According to r²SCAN+rVV10, CsClF6 [R-3m] (+1% uniaxial strain along [11-20]) has an energy relative to the unstrained cell of 0.078 meV/atom and a uniaxial stress, positive in tension of 0.147 GPa.

According to DFT-PBEsol, trigonal SrSbBiO₆ [P312] (uniaxial strain ε = -1.5% along [112̄0]) has an energy relative to the unstrained cell of 1.374 meV/atom and a uniaxial stress, positive in tension of -1.889 GPa.

According to optB88-vdW, tungstenite (WS₂) [P6₃/mmc] (+6.75% shear deformation between [0001] and [11̄00]) has an energy relative to the unstrained cell of 3.004 meV/atom and a shear stress of 0.458 GPa.

At the DFT-r2SCAN level, tetragonal FrRb₂TaO₄ [I4̄2m] ((001) in-plane biaxial strain of +1%) shows an energy relative to the unstrained cell of 0.680 meV/atom and a mean in-plane stress, positive in tension of 0.464 GPa.

According to DFT-PBEsol, lithium niobite (LiNbO₂) ((101̄0) in-plane biaxial strain of +2%) has an energy relative to the unstrained cell of 8.044 meV/atom and a mean in-plane stress, positive in tension of 6.569 GPa.

According to MACE-MPA-0 (machine-learned potential), trigonal Al₂BAs₃ [P3m1] ((0001) plane strained biaxially by +3%, remaining dimensions unchanged) has an energy relative to the unstrained cell of 20.65 meV/atom and a mean in-plane stress, positive in tension of 5.118 GPa.

According to PET-OMat-S (machine-learned potential), monoclinic Zn₆S₅Te [Cm] (uniaxial strain ε = +2% along [010]) has an energy relative to the unstrained cell of 2.153 meV/atom and a uniaxial stress, positive in tension of 1.586 GPa.

At the DFT-HSE06 level, Si [Ia-3] (-0.8% biaxial strain in the (001) plane) shows an energy relative to the unstrained cell of 1.654 meV/atom and a mean in-plane stress, positive in tension of -1.815 GPa.

According to DFT (LDA), C [Fd-3m] (+2.4% uniaxial strain along [111]) has an energy relative to the unstrained cell of 10.39 meV/atom and a uniaxial stress, positive in tension of 28.07 GPa.

At the r²SCAN+D4 level, monoclinic La₂Ag₂O₅ [C2/m] ((100) in-plane biaxial strain of -1.5%) (remark: doubtful) shows an energy relative to the unstrained cell of 4.742 meV/atom.

At the TM level, LiLa2AuO2Se2 [P-4m2] (+2.4% biaxial strain in the (001) plane) shows an energy relative to the unstrained cell of 8.147 meV/atom and a mean in-plane stress, positive in tension of 2.854 GPa.

According to SOGGA, monoclinic PbSnSSe [P2/m] ((010) in-plane biaxial strain of +1.6%) has an energy relative to the unstrained cell of 4.246 meV/atom and a mean in-plane stress, positive in tension of 1.655 GPa.

According to DFT-PBEsol, cubic Ca₆ZrSe₈ [Fm3̄m] ((001) in-plane biaxial strain of -2.25%) has an energy relative to the unstrained cell of 10.20 meV/atom and a mean in-plane stress, positive in tension of -2.918 GPa.

At the DFT-r2SCAN level, SnSi7 [P-4m2] (-0.5% biaxial strain in the (001) plane) shows an energy relative to the unstrained cell of 0.559 meV/atom and a mean in-plane stress, positive in tension of -0.830 GPa.

At the DFT-r2SCAN level, tetragonal AuIn₃As₂Te₂ [P4̄m2] (+4.5% shear deformation between [110] and [001]) shows an energy relative to the unstrained cell of 5.343 meV/atom and a shear stress of 1.234 GPa.

According to PET-OMAD-S (machine-learned potential), tetragonal AlB₄N₅ [I4̄m2] ((001) in-plane biaxial strain of -0.75%) has an energy relative to the unstrained cell of 1.595 meV/atom and a mean in-plane stress, positive in tension of -5.149 GPa.

According to MACE-MPA-0 (machine-learned potential), orthorhombic Al₃BP₃As [Pmm2] ((001) in-plane biaxial strain of +0.75%) has an energy relative to the unstrained cell of 0.753 meV/atom and a mean in-plane stress, positive in tension of 0.847 GPa.

According to SevenNet-0 (machine-learned potential), trigonal SrIr₂O₆ [P3̄1m] (+3.6% shear deformation between [112̄0] and [11̄00]) has an energy relative to the unstrained cell of 1.294 meV/atom and a shear stress of 0.806 GPa.

According to rSCAN, hexagonal-diamond Ge [P6₃/mmc] ((112̄0) plane strained biaxially by +2.4%, remaining dimensions unchanged) has an energy relative to the unstrained cell of 13.97 meV/atom and a mean in-plane stress, positive in tension of 3.878 GPa.

According to DFT-r2SCAN, rhombohedral BaAlGaB₂O₇ [R3] (uniaxial strain ε = +1.2% along [112̄0]) has an energy relative to the unstrained cell of 0.723 meV/atom and a uniaxial stress, positive in tension of 1.374 GPa.

At the DFT-PBEsol level, MgGeP2 [I-42d] (+0.8% uniaxial strain along [001]) shows an energy relative to the unstrained cell of 0.162 meV/atom and a uniaxial stress, positive in tension of 0.300 GPa.

According to PET-OMat-S (machine-learned potential), trigonal Mo₂Ru₃Ni [P3m1] (+1.5% shear deformation between [112̄0] and [11̄00]) has an energy relative to the unstrained cell of 0.768 meV/atom and a shear stress of 1.188 GPa.

According to SevenNet-l3i5 (machine-learned potential), rhombohedral SnGe₃ [R3̄m] (uniaxial strain ε = +3% along [112̄0]) has an energy relative to the unstrained cell of 3.616 meV/atom and a uniaxial stress, positive in tension of 1.450 GPa.

According to PET-MAD-S 1.6 (machine-learned potential), monoclinic Mg₂CdSc₆In₃ [C2/m] ((100) plane strained biaxially by +2.4%, remaining dimensions unchanged) has an energy relative to the unstrained cell of 10.65 meV/atom and a mean in-plane stress, positive in tension of 3.029 GPa.